DFT results

Compound	Symmetry	System	Theory	Remark	Result
tetragonal Ca₂Pd₃AgSn₄	P4̄m2	in the unit cell of Ca₂Pd₃AgGa₄	optB88-vdW	doubtful: the k-mesh, or the interpolation on it, may be too coarse	density of states within about 0.2 eV of the Fermi energy 0.423 states/eV per atom
orthorhombic NiSe	Cmcm	-	DFT-PBEsol	-	computed VBM–CBM gap 0.00 eV
tetragonal Ta₃Ti₄	I4/mmm	-	MACE-MPA-0 (machine-learned potential)	doubtful: it relaxed to a cell whose proportions differ from the given one's by over 8%; without LO-TO splitting	ω_max(Γ) 168 cm-1
orthorhombic ScAl₂GaN₄	Cmmm	-	hybrid DFT (HSE06)	-	length of lattice vector a 5.946 Å; cell parameter along the b axis 8.406 Å; c-axis length 2.997 Å; density 4.981 g cm⁻³; mean distance to the closest neighbouring atom 2.084 Å
tetragonal Mn₃Pt	P4̄m2	+4.5% biaxial strain parallel to (100)	DFT (LDA)	-	net spin moment 0.00 μ_B/atom
trigonal Ba₃FeTa₂O₉	P3̄m1	-	hybrid DFT (HSE06)	-	net spin moment 0.27 μ_B/atom
tetragonal perovskite KNbO₃	-	-1% biaxial strain parallel to (110)	DD-RSH-CAM	-	computed smallest direct gap 4.712 eV
TiNb3C4	Pmm2	-	DFT-PBEsol	-	density of states within about 0.2 eV of the Fermi energy 0.454 states/eV per atom
rhombohedral AlGa₃P₂As₂	R3m	-	DFT (LDA)	-	heat of formation -0.40 eV/atom
Hf4AlC2Te	P-6m2	-	hybrid DFT (HSE06)	doubtful: it includes the strain energy of another functional's geometry	heat of formation -0.87 eV/atom
tetragonal HfScIr₂	P4₂/mmc	-	DFT-PBEsol	-	average volume per atom 16.8 Å^3/atom
rhombohedral V₂Mn₃CoGe₂	R3m	-	DFT-PBEsol	-	K0 253 GPa
monoclinic Sn₂GeSe₃	C2/m	C2/m ordered phase	WC	doubtful: it includes the strain energy of another functional's geometry	total-energy difference E − E(ordered Immm) -2.018 meV per atom
rhombohedral Hf₄N₃	R3̄m	+3% biaxial strain parallel to (0001)	LAK	-	density of states within about 0.2 eV of the Fermi energy 0.282 states/eV per atom
YMn2P2	I4/mmm	-	DFT-PBEsol	-	heat of formation -1.05 eV/atom
tetragonal Pt₂Pd₈MgInGe₂	I4/mmm	-	DFT (r2SCAN)	-	length of lattice vector a 5.657 Å; c-axis length 14.00 Å; density 11.31 g cm⁻³; mean distance to the closest neighbouring atom 2.588 Å; shortest In–X distance (X in the first shell) 2.829 Å; longest In–neighbour distance in the first coordination sphere 2.842 Å
tetragonal Rb₂MnBr₄	I4/mmm	-	DFT (r2SCAN)	not the ground state	computed VBM–CBM gap 2.17 eV
monoclinic Cd₃HfSe₂Br₆	P2₁/c	-	MS1	-	computed VBM–CBM gap 2.65 eV
tetragonal USbS	I4/mmm	-	DFT (r2SCAN)	-	computed VBM–CBM gap 0.00 eV
Ba2ZrS2Te2	I4/mmm	+3% uniaxial strain along [001]	hybrid DFT (HSE06)	-	length of lattice vector a 5.011 Å; c-axis length 18.00 Å; density 5.035 g cm⁻³; mean distance to the closest neighbouring atom 2.902 Å; shortest Te–X distance (X in the first shell) 2.962 Å; longest Te–neighbour distance in the first coordination sphere 2.962 Å
orthorhombic AgMnTiS₄	Imma	-	hybrid DFT (HSE06)	doubtful: it includes the strain energy of another functional's geometry	heat of formation -0.88 eV/atom
rhombohedral Pb₃Nb₂O₈	R3̄m	-	MS2	-	harmonic average of the effective mass of holes over crystal directions 0.898 m_e
orthorhombic Sc₂Se₃	Fddd	ε_biax = +2% in the (001) plane, all other strains zero	DFT (r2SCAN)	-	strain energy per atom 6.787 meV per atom; average in-plane stress (tensile positive) 2.252 GPa
α-BeO	-	uniaxial strain ε = -1.2% along [11̄00]	r2SCAN+rVV10	-	conduction-band effective mass 0.59 m_e